Computed values

We ran r2SCAN+SOC on the (101) surface of TaIr4Al5 [P4/mmm] (8.7 Å film) (remark: doubtful: it includes the strain energy of another functional's geometry) and found that its surface energy γ is 2.75 J m⁻².

When a neutral Te-on-Cd antisite (site 3 of 4) in Cd2Zn2Se3Te [Pm] (32-atom cell) is calculated with r2SCAN+D4 (remark: doubtful: the moment doesn't fit the electron count, so bands are partly filled on this k-mesh), the net spin magnetic moment per cell is 1.818 μB and the largest local spin magnetic moment μ_spin is 0.621 μB.

We ran r2SCAN+D3(BJ) on a 2D form of 12H-CdI₂ [P3̄m1] (1 layer) and found that its formation energy per atom is -0.89 eV atom⁻¹.

We ran DFT (r2SCAN) on a neutral Sr vacancy in Sr2CaZn9 [C2/m] (36-atom cell) and found that its average outward displacement of the defect's nearest neighbors is -0.007 Å and its maximum displacement of a host atom from its unrelaxed position is 0.404 Å.

We ran r2SCAN+SOC on AlIn₂N₂As [Imm2] and found that its DOS within ~0.2 eV of E_F is 0.032 states/eV per atom.

We ran HSE12s on In₂Sr₃As₄(010) [C2/m] (8.7 Å film) (remark: doubtful: it includes the strain energy of another functional's geometry) and found that its surface energy γ is 0.70 J m⁻².

We ran SOGGA on ZnRu₂V(110) [Fm3̄m] (6.3 Å film) and found that its DOS within ~0.2 eV of E_F is 0.771 states/eV per atom.

When Ti3Nb2Ru5 [P-1] is calculated with DFT (r2SCAN), the DOS within ~0.4 eV of E_F is 0.688 states/eV per atom.

We ran DFT-PBEsol on the Ca_Sn⁰ defect in SnCaK₂O₄ [P2/m] (32-atom cell, from the pure elements) and found that its ΔE_f is 1.22 eV.

We ran DFT-PBEsol on Pt₂Ru₅(010) [Immm] (3.8 Å film) and found that its surface energy γ is 3.05 J m⁻².

When Ir₃V₂Mg(101) [P4/mmm] (8.2 Å film) is calculated with DFT-PBEsol, the electron work function is 4.38 eV.

When the Hf_Ti defect in In₅Ti₂ [P4/mbm] (1 in 8) is calculated with DFT (r2SCAN), the lattice parameter a is 10.07 Å, the c is 2.999 Å, the doped-site bond distance d_avg, averaged over the 12 nearest neighbours is 3.050 Å and the relative variation of the volume per atom is 1.094 %.